Computed values

formula	space group	functional	density of states at the Fermi energy [per eV per atom]
Y-Co-Al compound Y12Co5Al	Immm, #71	r²SCAN	0.66
ZrNb2Si (zirconium niobium silicide)	Cmcm, #63	r²SCAN	0.76
Y-Mg-Cu compound YMg4Cu	Pmma, #51	r²SCAN	0.49
La-Mg-Au-Al compound LaMgAu4Al2	R-3m, #166	r²SCAN	0.41
YSc3Zr2	Cmcm	r²SCAN	1.34
Y2PtAl	P21/m	r²SCAN	0.66
NaEu2AlP3 (sodium europium aluminum phosphide)	C2/m, #12	r²SCAN	0.34
CuCrSe4	P21/c	r²SCAN	0.26
La2Sc4Ge3O2	I4/mmm, #139	r²SCAN	0.32
Zr-Ti-Al compound ZrTi2Al2	P4/mbm, #127	r²SCAN	0.71
BaCa2Ge4 (barium calcium germanide)	Immm, #71	r²SCAN	0.38
Hf-Zr-Rh compound HfZrRh	P4/mmm, #123	r²SCAN	0.69
NbNiTeSe	Pmna	r²SCAN+rVV10	0.42
ScV2Pt9	P4/mmm	r²SCAN	0.87
Fe-Co-Ni-Ga compound FeCoNiGa	F-43m, #216	r²SCAN	0.45
Hf-Au-Al compound Hf2AuAl	Amm2, #38	r²SCAN	0.79
InSbSe2	R-3m, #166	r²SCAN+rVV10	0.044
Sr-Au-In compound Sr2AuIn7	P4mm, #99	r²SCAN	0.25
Zr-Ir-In compound ZrIrIn	Pnma, #62	r²SCAN	0.48
Ac4AlTe3 (actinium aluminum telluride)	Pm-3m, #221	r²SCAN+rVV10	0.28
Ti-Ir-Cu compound Ti6IrCu	I4/mmm, #139	r²SCAN	0.97
Ca3Cu2Zn4	C2/m	r²SCAN	0.55
Sc4AsTe2S	P2/m	r²SCAN	0.47
La2PdGe3	Imm2	r²SCAN	0.38
La-Pd-In compound La2PdIn8	P4/mmm, #123	r²SCAN	0.43
Y-Zn-Al compound Y8ZnAl2	C2/m, #12	r²SCAN	0.80
Mg-Pt-Au compound Mg5Pt6Au	Immm, #71	r²SCAN	0.26
YMgPd2	Fm-3m	r²SCAN	0.48
LuPd2Si	Pnma	r²SCAN	0.30
FeRh2Se4 (iron rhodium selenide)	Cm, #8	r²SCAN	0.23
Zr2IrP (zirconium iridium phosphide)	P21/m, #11	r²SCAN	0.60
Sc2PtSi (scandium platinum silicide)	P21/m, #11	r²SCAN	0.18